DFT results

Calculations on the tellurium self-interstitial in zinc-blende CdTe (charge +2, atom: Cd with 4 Te at 2.74 to 3.20 Å, 3.2 Å from the defect) with HSE06 ΔSCF on r2SCAN geometries (remark: such values missed their lab check, which had only other elements; metastable, as the same atoms form a lower defect) yield a Cd 3d core-level shift relative to the perfect crystal of 0.99 eV.